Calculated properties

formula & symmetry & case & functional & remark & result \\
\hline
otherwise H-covered Si(001)-2×1 with unrebonded SB steps & - & reaction SiHCl3(g) → SiHCl2* + Cl* (dissociative adsorption) at two neighbouring atoms of a step's edge (bare Si and bare Si), 4.73 nm² cell & transition-state theory on r2SCAN+rVV10 & this method missed its lab check on barriers; a higher saddle may lie on the way; a spin crossing wasn't calculated & decadic logarithm of the rate per available site in 1/s, from the gas phase over the barrier, at 1 Torr and 400 °C -1.4; decadic logarithm of the rate per available site in 1/s, from the gas phase over the barrier, at 1 Torr and 600 °C -0.7; decadic logarithm of the rate per available site in 1/s, from the gas phase over the barrier, at 1 Torr and 800 °C -0.3; decadic logarithm of the rate per available site in 1/s, from the gas phase over the barrier, at 1 Torr and 1000 °C 0.0; log10(k/s⁻¹) from the adsorbed state at 400 °C 7.1; log10(k/s⁻¹) from the adsorbed state at 600 °C 8.2 \\
hydroxylated (001) face of monoclinic-phase HfO$_{2}$ bearing 7.6 bridging OH groups per square nanometer & - & C atom (in C9H24HfN3; bonded to 3 H and C; one of 3 alike) of the adsorbed product of the step O-H* + Hf(NEtMe)4 → O-Hf(NEtMe)3* + HNEtMe, θ = 0.95 nm⁻² & r2SCAN on r2SCAN+rVV10 geometries & the product may have lower forms & atoms-in-molecules (AIM) charge on C in the ground state 0.04 e; Bader atomic charge q(C) in the core-hole final state, hole charge counted -1.12 e; gain in QTAIM electron population of the adsorbate due to the core hole (exaggerates the charge transfer) 0.15; range of initial-state C 1s core-level shifts among like atoms (max − min) 0.29 eV \\
ZnInGaO$_{4}$ (indium gallium zinc oxide) & R3m & N interstitial (N$_{i}$) & DD-RSH-CAM & - & r$_{min}$(N–O), charge state q = +3 1.21 Å; r$_{min}$(N–O), charge state q = +2 1.31 Å; r$_{min}$(N–O), charge state q = +1 1.23 Å; r$_{min}$(N–O), charge state q = 0 1.32 Å \\
2,4-dimethyl-1,3-pentadiene adsorbed on α-cristobalite SiO2(101) with 4.9 single silanols per nm² & - & molecular adsorbate, areal density 0.61 nm⁻² & r2SCAN+rVV10 & - & substrate deformation energy E$_{def}$,sub 0.11 eV; deformation energy of the adsorbate 0.03 eV; interaction energy between the deformed adsorbate and the deformed surface -0.87 eV; nonlocal dispersion contribution to the adsorption energy -0.35 eV \\